- low-density amorphous InGaZnO4 (5.53 g/cm³), O atom (bonded to 2 In, 1 Ga and 1 Zn at 1.95 to 2.37 Å), undefected host, quenched structure no. 7: HSE06 on r²SCAN geometries (remark: such values missed their lab check; a learned potential made the glass) ¹⁷O quadrupole coupling C_Q (eQV_zz/h) 3.02 MHz